We ran r²SCAN on cubic rubidium lithium gallium fluoride Rb2LiGaF6 (Fm-3m, No. 225) (on the lattice of K2LiGaF6) and found that its calculated E_g is 7.8 eV.
When tetragonal Nb-Al compound NbAl8 (I4/mmm, No. 139) is calculated with HSE06, the calculated E_g is 0.0 eV.
When LiHfRhGe (F-43m) is calculated with PBEsol, the calculated E_g is 1.6 eV.
Experiment gives VO2 (phase not stated) an optical gap of 0.6 eV (threshold of d-d transitions, semiconducting phase, optical absorption). We ran PBEsol+SOC on vanadium dioxide(R) and found that its calculated E_g is 0.0 eV.